Calculated properties

Q: What does r2SCAN+rVV10 shifted to the HSE06 gap give for MgAs2S4 [C2/m, #12]?
A: The calculated energy difference ΔE (absorption onset minus band gap) is 0.05 eV, the threshold energy for direct absorption of 10 per micrometer is 2.49 eV, the α_direct at λ = 589 nm is 4.5 per μm and the ideal solar cell efficiency for a 0.5 μm thick absorber with direct absorption only is 29.9 %.